First-principles data

Calculations on charge-compensated Al/Ge co-doped polar orthorhombic ZrO2 (Pca2_1) with Al on 6.25% and Ge on 3.12% of cation sites and vacancies on 1.56% of O sites (zero stress, one Zr29Al2GeO63 special quasirandom structure (SQS)) with r²SCAN+rVV10 (remark: not checked against measurements; the polar phase is strongly distorted) yield a calculated band gap E_g (counting any defect levels) of 4.07 eV.